AuAlF6 in R-3 was studied in SevenNet-0 (machine-learned potential), where its lowest optical phonon frequency at Γ (imaginary shown as negative) equals -66.01 cm⁻¹.